Calculated properties

According to transition-state theory with Eckart tunneling on ωB97M-V//ωB97X-D3(BJ), the gas-phase conversion of Hf(OH)2I2 to Hf(OH)3I via protonolysis by H2O with release of HI (remark: this method missed its lab check on rates) has a common logarithm of the high-pressure limiting rate coefficient in cm³ molecule⁻¹ s⁻¹ at 100 °C of -16.5, a common logarithm of the high-pressure limiting rate coefficient in cm³ molecule⁻¹ s⁻¹ at 200 °C of -15.8, a common logarithm of the high-pressure limiting rate coefficient in cm³ molecule⁻¹ s⁻¹ at 300 °C of -15.3 and a common logarithm of the high-pressure limiting rate coefficient in cm³ molecule⁻¹ s⁻¹ at 400 °C of -14.9. According to binary-encounter-Bethe (BEB) theory on G0W0 levels//ωB97X-D3(BJ), gaseous YH(OEt)2 (name: diethoxohydridoyttrium) (remark: not checked against measurements) has a maximum total electron ionization cross section σ_max of 20.9 Å² and an E(σ_max) for electron-impact ionization of 76 eV. At the HSE06-D3(BJ)//r2SCAN+rVV10 level, the ligand transfer F* + AlCl(CH3)2 → CH3* + AlFCl(CH3), which hands CH3 to a top In atom (originally bonded to 6 F; already with 1 CH3 in place of as many F) on InF3(01-12) surface (cell area 1.17 nm²) (remark: r2SCAN+rVV10 missed its lab check on barriers; a higher saddle may lie on the way; a lower path may exist; other bonds change too; the barrier may be largely the molecule's release from another site) shows a reverse barrier from the adsorbed products of 2.15 eV and a largest cumulative energy rise from any state to a later one on the reaction and desorption pathway of 2.53 eV. According to r2SCAN+rVV10, the ligand transfer F* + AlCl(CH3)2 → CH3* + AlFCl(CH3), which hands CH3 to a top Zn atom (originally bonded to 5 F; already with 1 CH3 in place of as many F) on ZnF2(110) (1.65 nm² cell) (remark: this method missed its lab check on barriers; a higher saddle may lie on the way; a lower path may exist; other bonds change too; the barrier may be largely the molecule's release from another site; the ligand ends on another atom) has a largest cumulative energy rise from any state to a later one on the reaction and desorption pathway of 2.22 eV. At the LAK on r2SCAN geometries level, crystalline germanium (Fd-3m) with 6.8×10²⁰ cm⁻³ of zinc impurities occupying 1.56% of the lattice sites (periodic neutral impurities, r2SCAN lattice of the undoped host, spin-orbit coupling neglected, conduction band minimum taken at the L point) (remark: not checked against measurements) shows a doping-induced shift of the lowest sublevel of the split valence band edge of -0.758 eV, a spectral weight carried by the lowest component of the split valence band maximum of 10 %, a doping-induced shift of the second-lowest sublevel of the split valence band edge of 0.220 eV and a spectral weight of the second-lowest VBM-derived level of 89 %. At the HSE06-D3(BJ)//r2SCAN+rVV10 level, the etch step (*Ge)2GeI2 + I2(g) → (*Ge)GeI3 + *GeI (I2 breaking the Ge-Ge back bond; once the site has reacted with 1 HI) on Ge(111) with one H on each top Ge atom (cell area 1.25 nm²) (remark: not checked against measurements; a ligand bridges two atoms, which the equation doesn't show; other bonds change too) shows a ΔE from the separated reactants to the product of 0.44 eV. At the RPBE level, zinc interfacial diffusion at the coincidence-lattice interface of Cu(111) against Al-terminated Al2O3(0001) in its α phase (13:4 coincidence cell, rotation angle 13.9°, Al2O3 strained by -4.2% and -4.2%) (remark: the same calculation in r2SCAN missed its lab check; an idealized interface; metastable, as the host can rebuild around the defect; the cell's two interfaces act on each other across the thin layer) shows a segregation energy referenced to the solute's lowest-energy site in bulk Cu (negative values favor segregation) of -0.55 eV. At the optB88-vdW on rev-vdW-DF2 geometries level, an ordered monolayer of the amine C4H11N (R-NH2 → RNH2*, R = butyl) on unfunctionalized RuO2(110) (2-molecule cell, 3.4 molecules/nm²) (remark: not checked against measurements; r2SCAN+rVV10's magnetism here may be an artefact; without spin, though the layer may be magnetic) shows a ΔE_rxn per molecule (vs uncoated surface + gas, negative if favourable) of -2.35 eV.